At the PET-MAD-S 1.6 (machine-learned potential) level, orthorhombic AlRe2B2 [Cmmm] shows a Voigt–Reuss–Hill shear modulus of 153.8 GPa and an isotropic Young's modulus in the Voigt–Reuss–Hill (VRH) scheme of 397.4 GPa.
At the PET-OMat-S (machine-learned potential) level, PdPt7Se8 [Pm] shows a Voigt–Reuss–Hill shear modulus of 32.36 GPa, an isotropic Young's modulus in the Voigt–Reuss–Hill (VRH) scheme of 88.63 GPa, a highest phonon frequency at q = 0 for the cell used in the calculation of 251.2 cm⁻¹ and an excess enthalpy over a mechanical mixture of P42/m PdSe and P42/m PtSe of -2.136 meV/atom.
According to PBE+D3(BJ), trigonal sulfur [P3_221] has a Voigt–Reuss–Hill shear modulus of 9.25 GPa, an isotropic Young's modulus in the Voigt–Reuss–Hill (VRH) scheme of 23.29 GPa and a νH of 0.259. Measurements on S (Fddd) find a Young's modulus of 19.4 GPa. Measurements on S (amorphous, glassy) find a shear modulus of 2.1 GPa (273 K) and a Poisson's ratio of 0.379 (273 K).
According to PBE+D3, tetragonal KCsH2F4 [I422] (remark: doubtful: the cell is unstable against strain in DFT) has a Voigt–Reuss–Hill shear modulus of 9.02 GPa, an isotropic Young's modulus in the Voigt–Reuss–Hill (VRH) scheme of 24.39 GPa, a νH of 0.352, a longitudinal wave velocity of the polycrystalline aggregate of 3.555 km s⁻¹, a speed of sound (shear waves, polycrystal) of 1.698 km s⁻¹ and a Debye temperature ΘD from the average sound velocity of 222.9 K.
According to DFT-PBE, tetragonal BiSnSr2P2 [P4mm] has a Voigt–Reuss–Hill shear modulus of 21.83 GPa, an isotropic Young's modulus in the Voigt–Reuss–Hill (VRH) scheme of 55.71 GPa, a C11 of 70.24 GPa, a C12 of 41.82 GPa, a C13 of 14.04 GPa and a C33 of 92.55 GPa.
According to DFT (LDA), cubic Si5Ge3 [P-43m] has a Voigt–Reuss–Hill shear modulus of 62.83 GPa, an isotropic Young's modulus in the Voigt–Reuss–Hill (VRH) scheme of 152.4 GPa, a C11 of 151.9 GPa, a C12 of 56.92 GPa, a C44 of 75.78 GPa and a νH of 0.213.
According to MACE-MPA-0 (machine-learned potential), trigonal Ru9Nb2Ta [P-3m1] has a Voigt–Reuss–Hill shear modulus of 105.4 GPa, an isotropic Young's modulus in the Voigt–Reuss–Hill (VRH) scheme of 277.7 GPa, a C11 of 412.0 GPa, a C12 of 184.4 GPa, a C13 of 165.6 GPa and a C33 of 431.3 GPa.
According to PET-OMat-S (machine-learned potential), orthorhombic NbTi2N3 [Immm] has a Voigt–Reuss–Hill shear modulus of 139.3 GPa, an isotropic Young's modulus in the Voigt–Reuss–Hill (VRH) scheme of 358.5 GPa, a νH of 0.286, a longitudinal wave velocity of the polycrystalline aggregate of 8.585 km s⁻¹, a speed of sound (shear waves, polycrystal) of 4.697 km s⁻¹ and a Debye temperature ΘD from the average sound velocity of 721.2 K.